Computed values

## am-Ga₂O₃, Ga atom (neighbours O at 1.84, 1.89, 1.92 and 2.11 Å; H at 1.71 Å; nearest metal Ga at 2.90 Å; 1.71 Å from the defect) at an O vacancy holding one H (charge 0; as H on metal; the missing O was bonded to 4 Ga; nearest metals Ga at 1.6 Å, Ga at 2.0 Å, Ga at 2.2 Å, Ga at 2.2 Å and Ga at 3.3 Å)
LAK on r2SCAN geometries results
remark: not checked against measurements; a learned potential made the glass; it may ionize in a larger cell; the isotropic part lacks core polarization; this form is never the stable one in HSE06
A_iso(⁶⁹Ga): 466 MHz
gallium-69 principal hyperfine value of least magnitude: 446 MHz
principal value of A(⁶⁹Ga) with the second-largest magnitude: 447 MHz
gallium-69 principal hyperfine parameter A of largest magnitude: 505 MHz

## amorphous oxide of Ga and Zn in the atomic ratio 5:1, Ga atom (neighbours O at 1.79, 1.85, 1.85 and 2.13 Å; nearest metal Ga at 2.82 Å; 2.05 Å from the defect) at an O vacancy (charge +1; the missing O was bonded to 2 Ga and 2 Zn; nearest metals Ga at 2.0 Å, Ga at 2.1 Å, Zn at 2.5 Å, Zn at 2.7 Å and Ga at 3.1 Å)
HSE06 on r2SCAN geometries results
remark: not checked against measurements; a learned potential made the glass; this method's Ga and In couplings were 30 to 70% too small in two measured radicals; the isotropic part lacks core polarization; this form is never the stable one in HSE06
A_iso(⁶⁹Ga): 98.0 MHz
gallium-69 principal hyperfine value of least magnitude: 95.0 MHz
principal value of A(⁶⁹Ga) with the second-largest magnitude: 95.0 MHz
gallium-69 principal hyperfine parameter A of largest magnitude: 104 MHz

## amorphous InGaZnO4, Ga atom (neighbours O at 1.88, 1.91, 1.95, 1.99 and 2.17 Å; nearest metal Zn at 3.07 Å; 4.42 Å from the defect) at an O vacancy (charge +1; the missing O was bonded to 3 In and 1 Ga; nearest metals In at 2.1 Å, In at 2.2 Å, In at 2.3 Å, Ga at 2.3 Å and Ga at 3.3 Å)
HSE06 on r2SCAN geometries results
remark: not checked against measurements; a learned potential made the glass; it may ionize in a larger cell; this method's Ga and In couplings were 30 to 70% too small in two measured radicals; the isotropic part lacks core polarization; this form is never the stable one in HSE06
A_iso(⁶⁹Ga): 90.0 MHz
gallium-69 principal hyperfine value of least magnitude: 87.0 MHz
principal value of A(⁶⁹Ga) with the second-largest magnitude: 87.0 MHz
gallium-69 principal hyperfine parameter A of largest magnitude: 95.0 MHz

## amorphous oxide of Ga and Zn in the atomic ratio 1:1, Ga atom (neighbours O at 1.82, 1.84, 1.84 and 1.95 Å; nearest metal Ga at 2.89 Å; 3.9 Å from the defect) at an O vacancy (charge +1; the missing O was bonded to 2 Ga and 1 Zn; nearest metals Ga at 1.8 Å, Zn at 2.0 Å, Ga at 2.7 Å, Ga at 3.5 Å and Ga at 3.6 Å)
LAK on r2SCAN geometries results
remark: not checked against measurements; a learned potential made the glass; the isotropic part lacks core polarization; this form is never the stable one in HSE06
A_iso(⁶⁹Ga): 14.9 MHz
gallium-69 principal hyperfine value of least magnitude: 14.2 MHz
principal value of A(⁶⁹Ga) with the second-largest magnitude: 15.0 MHz
gallium-69 principal hyperfine parameter A of largest magnitude: 15.5 MHz

## amorphous Ga-Zn oxide (Ga:Zn = 1:2), Ga atom (neighbours O at 1.78, 1.86 and 1.87 Å; nearest metal Ga at 2.88 Å; 1.71 Å from the defect) with the most spin in its sphere at an O vacancy (charge +1; the missing O was bonded to 2 Ga and 1 Zn; nearest metals Ga at 1.7 Å, Ga at 1.7 Å, Zn at 2.2 Å, Zn at 2.7 Å and Zn at 3.6 Å)
HSE06 on r2SCAN geometries results
remark: not checked against measurements; a learned potential made the glass; this method's Ga and In couplings were 30 to 70% too small in two measured radicals; the isotropic part lacks core polarization; this form is never the stable one in HSE06
A_iso(⁶⁹Ga): 860 MHz
gallium-69 principal hyperfine value of least magnitude: 798 MHz
principal value of A(⁶⁹Ga) with the second-largest magnitude: 803 MHz
gallium-69 principal hyperfine parameter A of largest magnitude: 978 MHz

## amorphous oxide of Ga and Zn in the atomic ratio 2:1, Ga atom (neighbours O at 1.84, 1.86, 1.94 and 2.13 Å; nearest metal Zn at 2.52 Å; 2.67 Å from the defect) at an O vacancy holding one H (charge 0; as H on metal; the missing O was bonded to 3 Ga; nearest metals Ga at 1.5 Å, Ga at 2.0 Å, Ga at 2.7 Å, Zn at 2.8 Å and Zn at 3.4 Å)
DFT (r2SCAN) results
remark: not checked against measurements; a learned potential made the glass; this method's Ga and In couplings were 30 to 70% too small in two measured radicals; the isotropic part lacks core polarization; this form is never the stable one in HSE06
A_iso(⁶⁹Ga): 1054 MHz
gallium-69 principal hyperfine value of least magnitude: 1008 MHz
principal value of A(⁶⁹Ga) with the second-largest magnitude: 1010 MHz
gallium-69 principal hyperfine parameter A of largest magnitude: 1143 MHz

## amorphous In-Ga oxide (In:Ga = 1:2), Ga atom (neighbours O at 1.82, 1.86 and 1.95 Å; H at 1.58 Å; nearest metal Ga at 2.91 Å; 1.58 Å from the defect) at an O vacancy holding one H (charge 0; as H on metal; the missing O was bonded to 2 Ga; nearest metals Ga at 1.6 Å, Ga at 1.9 Å, Ga at 2.6 Å, In at 3.2 Å and Ga at 3.5 Å)
HSE06 on r2SCAN geometries results
remark: not checked against measurements; a learned potential made the glass; it may ionize in a larger cell; this method's Ga and In couplings were 30 to 70% too small in two measured radicals; the isotropic part lacks core polarization; this form is never the stable one in HSE06
A_iso(⁶⁹Ga): -154 MHz
gallium-69 principal hyperfine value of least magnitude: -128 MHz
principal value of A(⁶⁹Ga) with the second-largest magnitude: -164 MHz
gallium-69 principal hyperfine parameter A of largest magnitude: -169 MHz

## amorphous In-Ga-Zn-O (In:Ga:Zn = 1:3:2), Ga atom (neighbours O at 1.78, 1.81 and 1.83 Å; nearest metal In at 2.95 Å; 3.72 Å from the defect) at an O vacancy holding one H (charge 0; as H on metal; the missing O was bonded to 1 In, 1 Ga and 1 Zn; nearest metals Zn at 1.9 Å, In at 2.2 Å, Ga at 2.9 Å, Zn at 3.3 Å and Zn at 3.7 Å)
LAK on r2SCAN geometries results
remark: not checked against measurements; a learned potential made the glass; the isotropic part lacks core polarization; this form is never the stable one in HSE06
A_iso(⁶⁹Ga): 527 MHz
gallium-69 principal hyperfine value of least magnitude: 473 MHz
principal value of A(⁶⁹Ga) with the second-largest magnitude: 475 MHz
gallium-69 principal hyperfine parameter A of largest magnitude: 632 MHz

## amorphous In-Ga-Zn-O (In:Ga:Zn = 1:3:6), Ga atom (neighbours O at 1.89, 1.90, 1.92 and 1.92 Å; nearest metal Zn at 2.88 Å; 1.65 Å from the defect) at an O vacancy (charge +1; the missing O was bonded to 1 In, 2 Ga and 1 Zn; nearest metals Ga at 1.7 Å, Zn at 1.9 Å, In at 2.5 Å, Ga at 2.7 Å and Ga at 3.0 Å)
DFT (r2SCAN) results
remark: not checked against measurements; a learned potential made the glass; it may ionize in a larger cell; this method's Ga and In couplings were 30 to 70% too small in two measured radicals; the isotropic part lacks core polarization; this form is never the stable one in HSE06
A_iso(⁶⁹Ga): 449 MHz
gallium-69 principal hyperfine value of least magnitude: 434 MHz
principal value of A(⁶⁹Ga) with the second-largest magnitude: 436 MHz
gallium-69 principal hyperfine parameter A of largest magnitude: 478 MHz

## amorphous In-Ga oxide (In:Ga = 1:5), Ga atom (neighbours O at 1.82, 1.88, 1.90, 1.91 and 2.34 Å; nearest metal Ga at 2.77 Å; 4.6 Å from the defect) at an O vacancy (charge +1; the missing O was bonded to 3 Ga; nearest metals Ga at 1.8 Å, Ga at 1.8 Å, Ga at 2.1 Å, Ga at 3.6 Å and Ga at 3.7 Å)
LAK on r2SCAN geometries results
remark: not checked against measurements; a learned potential made the glass; the isotropic part lacks core polarization; this form is never the stable one in HSE06
A_iso(⁶⁹Ga): 108 MHz
gallium-69 principal hyperfine value of least magnitude: 106 MHz
principal value of A(⁶⁹Ga) with the second-largest magnitude: 106 MHz
gallium-69 principal hyperfine parameter A of largest magnitude: 114 MHz

## amorphous In-Ga-Zn-O (In:Ga:Zn = 1:4:1), Ga atom (neighbours O at 1.83, 1.88, 1.89 and 1.96 Å; nearest metal Ga at 2.94 Å; 1.82 Å from the defect) at an O vacancy (charge +1; the missing O was bonded to 1 In and 2 Ga; nearest metals Ga at 1.8 Å, Ga at 1.9 Å, In at 2.2 Å, Ga at 3.0 Å and Ga at 3.2 Å)
LAK on r2SCAN geometries results
remark: not checked against measurements; a learned potential made the glass; the isotropic part lacks core polarization; this form is never the stable one in HSE06
A_iso(⁶⁹Ga): 284 MHz
gallium-69 principal hyperfine value of least magnitude: 263 MHz
principal value of A(⁶⁹Ga) with the second-largest magnitude: 265 MHz
gallium-69 principal hyperfine parameter A of largest magnitude: 325 MHz

## amorphous In-Ga-Zn-O (In:Ga:Zn = 2:3:1), Ga atom (neighbours O at 1.82, 1.84 and 1.85 Å; nearest metal In at 2.96 Å; 2.19 Å from the defect) at an O vacancy holding one H (charge 0; as H on metal; the missing O was bonded to 2 In and 2 Ga; nearest metals In at 1.7 Å, Zn at 1.8 Å, Ga at 2.2 Å, Ga at 3.2 Å and Ga at 3.6 Å)
LAK on r2SCAN geometries results
remark: not checked against measurements; a learned potential made the glass; it may ionize in a larger cell; the isotropic part lacks core polarization; this form is never the stable one in HSE06
A_iso(⁶⁹Ga): 608 MHz
gallium-69 principal hyperfine value of least magnitude: 558 MHz
principal value of A(⁶⁹Ga) with the second-largest magnitude: 565 MHz
gallium-69 principal hyperfine parameter A of largest magnitude: 701 MHz

## amorphous In-Ga-Zn-O (In:Ga:Zn = 1:2:1), Ga atom (neighbours O at 1.89, 1.90 and 1.93 Å; nearest metal Ga at 2.88 Å; 1.68 Å from the defect) with the most spin in its sphere at an O vacancy (charge +1; the missing O was bonded to 2 Ga and 1 Zn; nearest metals Ga at 1.7 Å, Zn at 2.0 Å, Ga at 2.6 Å, Zn at 3.4 Å and Ga at 3.5 Å)
LAK on r2SCAN geometries results
remark: not checked against measurements; a learned potential made the glass; the isotropic part lacks core polarization; this form is never the stable one in HSE06
A_iso(⁶⁹Ga): 3499 MHz
gallium-69 principal hyperfine value of least magnitude: 3414 MHz
principal value of A(⁶⁹Ga) with the second-largest magnitude: 3415 MHz
gallium-69 principal hyperfine parameter A of largest magnitude: 3668 MHz